Simulation summary

[binary-encounter-Bethe (BEB) theory on Hartree-Fock orbitals with an ωB97M-V threshold] gaseous CrO2, name: chromium dioxide (remark: not checked against measurements; its ionization threshold is unsure; Hartree-Fock's electronic state may differ from DFT's): total electron ionization (EI) cross-section maximum = 5.40 Å², electron energy E_max at peak ionization cross section = 107 eV